With MACE-MPA-0 (machine-learned potential), we obtain for SnPbSiO₆ (P2) a lowest optical phonon at the zone centre (negative if imaginary) of -102.3 cm⁻¹.
With GGA-PBE, we obtain for InGaAl2N4 (P3m1) (+2% uniaxial strain along [0001]) a lowest optical phonon at the zone centre (negative if imaginary) of 83.61 cm⁻¹.
Calculations on MgSiN₂ (R3m) with GGA-PBE yield a lowest optical phonon at the zone centre (negative if imaginary) of 202.5 cm⁻¹.
Calculations on AuBr (P4₂/ncm) (-3% [100] uniaxial strain) with PBE+D3(BJ) yield a lowest optical phonon at the zone centre (negative if imaginary) of 20.72 cm⁻¹.
Calculations on MgZnO₂ (R3m) (biaxially strained by -1.2% in the (0001) plane) with r2SCAN meta-GGA yield a lowest optical phonon at the zone centre (negative if imaginary) of 116.1 cm⁻¹, a mean electronic relative permittivity of 3.456, a long-wavelength refractive index (mean over directions) of 1.859 and a birefringence (extraordinary less ordinary index) of -0.022.
Calculations on a sheet of WS2 (-2% biaxial strain in its plane) with PET-MAD-S 1.6 (machine-learned potential) yield a lowest optical phonon at the zone centre (negative if imaginary) of 264.9 cm⁻¹.
With GGA-PBE, we obtain for Mg₂GaAl₃O₈ (C2/m) a lowest optical phonon at the zone centre (negative if imaginary) of 158.1 cm⁻¹.
Calculations on anatase HfO₂ with MACE-MPA-0 (machine-learned potential) yield a lowest optical phonon at the zone centre (negative if imaginary) of 98.40 cm⁻¹.
Calculations on TiWO₅ (Pmn2₁) with PET-MAD-S 1.6 (machine-learned potential) yield a lowest optical phonon at the zone centre (negative if imaginary) of 26.58 cm⁻¹.
Calculations on ZnSnO₂ (P4mm) with PBE+D3(BJ) yield a lowest optical phonon at the zone centre (negative if imaginary) of 144.5 cm⁻¹, a mean electronic relative permittivity of 6.173 and a long-wavelength refractive index (mean over directions) of 2.485.
With AM05, we obtain for Ge2SeTe (P4/mmm) (at 0.5 GPa) a lowest optical phonon at the zone centre (negative if imaginary) of -102.8 cm⁻¹.
With MACE-MPA-0 (machine-learned potential), we obtain for PdPTe (Cm) (remark: doubtful: it relaxed to a cell whose proportions differ from the given one's by over 8%) a lowest optical phonon at the zone centre (negative if imaginary) of 63.09 cm⁻¹.
With GGA-PBEsol, we obtain for alpha-LiH₂N a lowest optical phonon at the zone centre (negative if imaginary) of 115.9 cm⁻¹, a mean electronic relative permittivity of 2.823, a long-wavelength refractive index (mean over directions) of 1.680 and a birefringence (extraordinary less ordinary index) of 0.019.
Calculations on a two-dimensional (2D) nanosheet of Sb₂Se₂Te with DFT-LDA yield a lowest optical phonon at the zone centre (negative if imaginary) of 50.53 cm⁻¹.
With MACE-MPA-0 (machine-learned potential), we obtain for Zr₄O₇Se (Pmm2) a lowest optical phonon at the zone centre (negative if imaginary) of -133.6 cm⁻¹.
Calculations on TaGe2 (I4/mmm) with r2SCAN meta-GGA (remark: doubtful: differences from other cells or methods may come from unequal k-meshes, smearings or other settings) yield a lowest optical phonon at the zone centre (negative if imaginary) of 163.7 cm⁻¹.
With GFN1-xTB (tight binding), we obtain for Ga₄P₂AsSb (Cm) a lowest optical phonon at the zone centre (negative if imaginary) of 35.88 cm⁻¹.
With PBE+D2, we obtain for Na2HCl (R-3m) a lowest optical phonon at the zone centre (negative if imaginary) of 147.5 cm⁻¹.
With Stillinger-Weber (force field), we obtain for Cd4Hg2S3Se3 (P3m1) a lowest optical phonon at the zone centre (negative if imaginary) of 31.45 cm⁻¹.
Calculations on Cd₂SSe (P4̄m2) (+1% [100] uniaxial strain) with PBEsol+D3 yield a lowest optical phonon at the zone centre (negative if imaginary) of 41.50 cm⁻¹.
With GGA-PBEsol, we obtain for LiPb2ReO6 (Fm-3m) a lowest optical phonon at the zone centre (negative if imaginary) of -151.6 cm⁻¹, a mean electronic relative permittivity of 7.416, a long-wavelength refractive index (mean over directions) of 2.723 and a birefringence (extraordinary less ordinary index) of 0.000.
With r2SCAN meta-GGA, we obtain for Mg₂AsBr (R3m) (at p = 8 GPa) a lowest optical phonon at the zone centre (negative if imaginary) of 59.41 cm⁻¹.
With GGA-PBEsol, we obtain for InAlAsBi (Pmm2) (using the InAlAsSb cell parameters) a lowest optical phonon at the zone centre (negative if imaginary) of 22.60 cm⁻¹.
Calculations on Sc2In3GaN6 (Cm) with PET-OMat-S (machine-learned potential) yield a lowest optical phonon at the zone centre (negative if imaginary) of 86.95 cm⁻¹.
Calculations on Cd2SeTe (P3m1) with GGA-PBEsol yield a lowest optical phonon at the zone centre (negative if imaginary) of 31.17 cm⁻¹.
With PET-OMat-S (machine-learned potential), we obtain for In₄AlP₅ (R3m) a lowest optical phonon at the zone centre (negative if imaginary) of 39.92 cm⁻¹.
Calculations on HgZnSe₂ (P3m1) (+4.5% [112̄0]/[11̄00] shear strain) with Stillinger-Weber (force field) yield a lowest optical phonon at the zone centre (negative if imaginary) of 55.56 cm⁻¹.
Calculations on hexagonal WN (P6̄m2) with MACE-MPA-0 (machine-learned potential) yield a lowest optical phonon at the zone centre (negative if imaginary) of 468.9 cm⁻¹.
Calculations on Bi₂Sb₂Se₃Te₃ (Cm) with PET-MAD-S 1.6+D3(BJ) (machine-learned potential) yield a lowest optical phonon at the zone centre (negative if imaginary) of 38.21 cm⁻¹.
With GGA-PBE, we obtain for Pb2SnSeTe2 (P-3m1) a lowest optical phonon at the zone centre (negative if imaginary) of 12.65 cm⁻¹.
With PET-OMat-S (machine-learned potential), we obtain for Zn3HgSTe3 (P3m1) a lowest optical phonon at the zone centre (negative if imaginary) of 22.18 cm⁻¹.
With PET-MAD-S 1.6+D3(BJ) (machine-learned potential), we obtain for CuPt-ordered In₂PAs (-1% [0001] uniaxial strain) a lowest optical phonon at the zone centre (negative if imaginary) of 44.78 cm⁻¹.